Calculated properties

Within rev-vdW-DF2 on r2SCAN+rVV10 geometries, single Cd atom on a pristine 2D GaS sheet, one monolayer thick and freestanding (remark: the same calculation in r2SCAN+rVV10 missed its lab check) is found to have a binding energy at the most stable site, relative to the free atom (positive = bound) of 0.12 eV and a saddle-point energy for permeation relative to the free atom of 3.04 eV. The Si-Cl complex (substitutional Si and off-center substitutional Cl on two Ru sites) in Ru (P6_3/mmc, #194) (96-site supercell, pair separation 3.21 Å, lattice-site separation 2.71 Å, no common host neighbors, Cl coordinated by 4 Ru) was studied in DFT-r2SCAN (remark: this method missed its lab check on indium's pairs in Cu and Ag; may include binding to the vacancy beside Cl; the interaction reaches far, so further shells and periodic images may matter), where its Eb (positive if bound) equals 0.212 eV. The Ru-O pair (Ru on Rh's site and interstitial O) in Rh (Fm-3m) (108-site supercell, 1.91 Å apart, sharing no host neighbours, O beside 3 Rh) was studied in RPBE on rescaled r2SCAN geometries (remark: not checked against measurements), where its Eb (positive if bound) equals 0.138 eV. The N-O interstitial pair in AlRu (Pm-3m, #221) (CsCl-type, 108 sites, 3.69 Å separation, no host atom shared as a neighbour, N surrounded by 2 Al and 4 Ru, O by 2 Al and 2 Ru) was studied in DFT-r2SCAN (remark: not checked against measurements; the interaction reaches far, so further shells and periodic images may matter), where its Eb (positive if bound) equals -0.177 eV. Within RPBE on r2SCAN+rVV10 geometries, one Hf atom on defect-free freestanding single-layer 1T-SnS2 (remark: the same calculation in r2SCAN+rVV10 missed its lab check; may not be converged; a lower state that displaces an atom of the sheet isn't counted) is found to have a binding energy at the most stable site, relative to the free atom (positive = bound) of 5.99 eV. Within r2SCAN+rVV10, Ca/1H-MoSe2 free-standing monolayer with a four-Se vacancy cluster made of two adjacent empty columns (one Ca atom) (remark: this method missed its lab check) is found to have a binding energy at the most stable site, relative to the free atom (positive = bound) of 4.77 eV, a saddle-point energy for permeation relative to the free atom of -3.53 eV, an energy relative to bulk Ca at its deepest site of -2.53 eV, an energy at the through-sheet saddle point with respect to bulk calcium of -1.30 eV, a relative energy of the deepest site (zero: adatom on pristine sheet) of -3.34 eV and a transition-state energy for passing through the sheet, relative to an adatom on the pristine sheet of -2.11 eV. Within rev-vdW-DF2 on r2SCAN+rVV10 geometries, a single B atom interacting with a perfect free-standing monolayer of 1H-MoS2 (remark: barely checked against measurements) is found to have a binding energy at the most stable site (relative to the free atom, positive if bound) of 2.68 eV. Within RPBE on r2SCAN+rVV10 geometries, Sr adatom on a free-standing 1T-TiS2 monolayer with a nearest-neighbour S divacancy across the layer, one vacancy in the top and one in the bottom face (remark: the same calculation in r2SCAN+rVV10 missed its lab check; includes a lasting relaxation of the sheet; the empty opening is metastable) is found to have a binding energy at the most stable site, relative to the free atom (positive = bound) of 3.86 eV, a saddle-point energy for permeation relative to the free atom of -1.93 eV, a relative energy of the deepest site (zero: adatom on pristine sheet) of 0.18 eV and a transition-state energy for passing through the sheet, relative to an adatom on the pristine sheet of 2.10 eV. Within RPBE on rescaled r2SCAN geometries, a pair of As atoms, each substituting for Si, in NiSi (Pnma, #62) (MnP-type structure, 96-site supercell) (remark: not checked against measurements) is found to have a binding energy of the lowest-energy configuration found (positive = attractive) of 0.027 eV. The Co_Cu-N_i pair in Cu (Fm-3m, #225) (separated by 1.79 Å, 4 host atoms adjacent to both, 5 Cu around N, 108-site supercell) was studied in RPBE on rescaled r2SCAN geometries (remark: not checked against measurements; the functionals find different magnetic states), where its Eb (positive if bound) equals 0.655 eV. Sr adatom on a free-standing 1T-ZrS2 monolayer with a nearest-neighbour S divacancy across the layer, one vacancy in the top and one in the bottom face was studied in RPBE on r2SCAN+rVV10 geometries (remark: the same calculation in r2SCAN+rVV10 missed its lab check; includes a lasting relaxation of the sheet; the empty opening is metastable), where its binding energy at the most stable site, relative to the free atom (positive = bound) equals 3.14 eV, its saddle-point energy for permeation relative to the free atom equals -1.33 eV, its relative energy of the deepest site (zero: adatom on pristine sheet) equals 0.22 eV and its transition-state energy for passing through the sheet, relative to an adatom on the pristine sheet equals 2.03 eV. Within RPBE-D3(0) on r2SCAN+rVV10 geometries, a single Si atom interacting with a perfect free-standing monolayer of 1H-WSe2 (remark: barely checked against measurements; a lower state that displaces an atom of the sheet isn't counted) is found to have a binding energy at the most stable site (relative to the free atom, positive if bound) of 1.31 eV. Within HSE06+rVV10 on r2SCAN+rVV10 geometries, one Re atom on substrate-free monolayer 1H-WS2 with a W-centred vacancy complex that includes all six S neighbours, three from each face (remark: the same calculation in r2SCAN+rVV10 missed its lab check; the empty opening is metastable) is found to have a binding energy at the most stable site, relative to the free atom (positive = bound) of 8.10 eV and a relative energy of the deepest site (zero: adatom on pristine sheet) of -7.27 eV. Within DFT-r2SCAN, the Cl-O complex (substitutional Cl and off-center substitutional O on two Ni sites) in AlNi (Pm-3m, #221) (CsCl prototype, 108-site cell, d_pair = 3.03 Å, d_sites = 2.86 Å, no host atom neighboring both defects, O adjacent to 4 Al + 1 Ni) (remark: not checked against measurements; may include binding to the vacancy beside O; the interaction reaches far, so further shells and periodic images may matter) is found to have an Eb (positive if bound) of 0.684 eV. An interstitial nitrogen atom paired with a substitutional sulfur atom on the molybdenum site in Mo (Im-3m, #229) (108-site supercell, pair distance 2.84 Å, no shared host neighbors, N coordinated to 5 Mo) was studied in PBEsol on rescaled r2SCAN geometries (remark: not checked against measurements; the interaction reaches far, so further shells and periodic images may matter), where its Eb (positive if bound) equals 0.514 eV. one In atom on free-standing pristine monolayer 1H-MoS2, at 6% biaxial tension was studied in HSE06+rVV10 on r2SCAN+rVV10 geometries (remark: the same calculation in r2SCAN+rVV10 missed its lab check), where its binding energy at the most stable site, relative to the free atom (positive = bound) equals 2.57 eV and its saddle-point energy for permeation relative to the free atom equals 0.39 eV. single Ca atom on a pristine 2D InSe sheet, one monolayer thick and freestanding was studied in HSE06+rVV10 on r2SCAN+rVV10 geometries (remark: the same calculation in r2SCAN+rVV10 missed its lab check; may not be converged; a lower state that displaces an atom of the sheet isn't counted), where its binding energy at the most stable site, relative to the free atom (positive = bound) equals 1.12 eV. isolated Pb atom on free-standing monolayer 1H-MoS2 with one ring bounded by three vacant S columns was studied in r2SCAN+rVV10 (remark: this method missed its lab check), where its binding energy at the most stable site, relative to the free atom (positive = bound) equals 4.46 eV, its saddle-point energy for permeation relative to the free atom equals -1.73 eV, its energy relative to bulk Pb at its deepest site equals -1.36 eV, its energy at the through-sheet saddle point with respect to bulk lead equals 1.37 eV, its relative energy of the deepest site (zero: adatom on pristine sheet) equals -3.35 eV and its transition-state energy for passing through the sheet, relative to an adatom on the pristine sheet equals -0.61 eV. The Cu_Co-O_i pair in Co (Fm-3m, #225) (separated by 2.00 Å, 4 host atoms adjacent to both, 5 Co around O, 108-site supercell) was studied in PBEsol on rescaled r2SCAN geometries (remark: not checked against measurements), where its Eb (positive if bound) equals -0.158 eV. The Ti_Ir-H_i pair in Ir (Fm-3m, #225) (separated by 1.85 Å, 3 host atoms adjacent to both, 3 Ir around H, 108-site supercell) was studied in PBEsol on rescaled r2SCAN geometries (remark: not checked against measurements), where its Eb (positive if bound) equals -0.071 eV.